Calculated properties

crystal & functional & remark & result \\
\hline
a-Al$_{2}$O$_{3}$/Os$_{3}$Mg interface & r2SCAN with HSE06 band edges & a learned potential made the glass; doubtful & p-type Schottky barrier height 4.861 eV \\
tetragonal ZnSnP$_{2}$(100) grown on tetragonal AlGaAs$_{2}$(001) [zincblende (100)], coincidence cell 2 & HSE06 & not checked against measurements & hole barrier from ZnSnP$_{2}$ into AlGaAs$_{2}$ -0.06 eV; electron barrier from AlGaAs$_{2}$ into ZnSnP$_{2}$ -0.11 eV \\
SiC(110) [F$\bar{4}$3m] with an orthorhombic LaLuO$_{3}$(001) overlayer & r2SCAN+rVV10 & - & W$_{sep}$ 2.46 J/m²; shortest interfacial contact distance 1.65 Å; interface dipole Δ -2.62 eV \\
cubic InAs(110) with a cubic GaP(110) overlayer & r2SCAN+rVV10 & - & W$_{sep}$ 0.75 J/m²; shortest interfacial contact distance 2.33 Å; interface dipole Δ 0.27 eV \\
P-31m Ta2N(10-10) on Pbcn MgNb2O6(110) & r2SCAN+rVV10 & - & shortest interfacial contact distance 1.92 Å; interface dipole Δ 0.46 eV \\
cubic ZrO$_{2}$(110) grown on foordite SnNb$_{2}$O$_{6}$(100) & r2SCAN+rVV10 with HSE06 band edges & - & hole barrier from ZrO$_{2}$ into SnNb$_{2}$O$_{6}$ -1.14 eV; electron barrier from SnNb$_{2}$O$_{6}$ into ZrO$_{2}$ 1.38 eV \\
Pt in W at 800 K & r2SCAN & - & grain-boundary segregation free energy ΔG$_{seg}$ -1.655 eV; solute segregation energy at the strongest trapping site -2.245 eV; volume increase per atom of solute in solid solution -0.262 Å³ \\
film of tetragonal HfH$_{2}$(101) on tetragonal KInTe$_{2}$(100) & r2SCAN+rVV10 with HSE06 band edges & this method failed a lab check: a barrier's change between two metals on one substrate & n-type Schottky barrier height -0.05 eV; p-type Schottky barrier height 1.66 eV \\
tetragonal Ca$_{4}$As$_{2}$O(001) grown on cubic KMgF$_{3}$(100) & r2SCAN+rVV10 with HSE06 band edges & - & hole barrier from Ca$_{4}$As$_{2}$O into KMgF$_{3}$ 6.37 eV; electron barrier from KMgF$_{3}$ into Ca$_{4}$As$_{2}$O -1.57 eV \\
interface between Pt$_{7}$Cu and GaAs(100) & r2SCAN with HSE06 band edges & this method failed its lab check & n-type Schottky barrier height 0.82 eV; p-type Schottky barrier height 0.40 eV \\
cubic TaIr$_{3}$(100) with a fcc Co(100) overlayer & r2SCAN+rVV10 & - & W$_{sep}$ 5.00 J/m²; shortest interfacial contact distance 2.42 Å; contact potential difference -0.65 eV \\
NiSi on Si(111), with segregated B & r2SCAN with HSE06 band edges & this method failed its lab check & n-type Schottky barrier height 0.81 eV; p-type Schottky barrier height 0.31 eV \\
rhombohedral RbErS$_{2}$(10$\bar{1}$4) with a trigonal Te(10$\bar{1}$0) overlayer & r2SCAN+rVV10 & - & W$_{sep}$ 0.35 J/m²; shortest interfacial contact distance 2.84 Å; interface dipole Δ 0.72 eV \\
L12 ScRh$_{3}$(111) with a hexagonal YB$_{2}$(10$\bar{1}$1) overlayer & r2SCAN+rVV10 & - & W$_{sep}$ 3.58 J/m²; shortest interfacial contact distance 2.14 Å; contact potential difference -1.01 eV \\
crystalline HfZrC2 on amorphous ZrO2 with 7 O/nm² between them & r2SCAN & a learned potential made the glass; this method failed its lab check & effective metal work function 3.640 eV \\
cubic BaO(100) with a tetragonal Ni$_{2}$B(101) overlayer & r2SCAN+rVV10 & this method failed a lab check: work of separation & W$_{sep}$ 1.40 J/m² \\